According to rev-vdW-DF2, the band of the Si-O stretch of OH bonded to Si (mixed with the bend of OH bonded to Si; motion of the slab's own bonds; the higher in wavenumber of 2 such; one mode per cell) at the reacting site before the step O-H* + O-SiCl3* → (O)2SiCl2* + HCl (earlier: SiCl4 binds at O-H and loses Cl as HCl) on a-SiO2 surface at a coverage of 4.1 OH/nm² (A_cell = 1.5 nm²) (remark: one small patch, and a learned potential made the glass) has an average bond length for the stretching mode of 1.609 Å.